First-principles data

Task: estimate the r2SCAN meta-GGA result for In8Mg2Ca (C2/m, #12).
Answer: 3d-projected local density of states at the Fermi level per eV per calcium atom 0.35, 5s-projected local density of states at the Fermi level per eV per indium atom 0.11 and 5p-projected local density of states at the Fermi level per eV per indium atom 0.33